First-principles data

Task: estimate the r2SCAN result for an O atom (bonded to 1 In and 2 Ga; 3.46 Å from the defect) at an O vacancy holding one H (charge -1; as H on metal; the missing O was bonded to 2 In and 1 Ga; nearest metals Ga at 2.1 Å, Ga at 2.3 Å, In at 2.6 Å, In at 2.8 Å and In at 3.5 Å) in amorphous-phase InGaZnO4 (remark: such values missed their lab check; a learned potential made the glass; it may ionize in a larger cell; metals trap two of the electrons, and in HSE06 such forms are almost never as stable as charge +1).
Answer: C_Q (e²qQ/h) of ¹⁷O 4.61 MHz and asymmetry ηQ of the quadrupole coupling tensor 0.40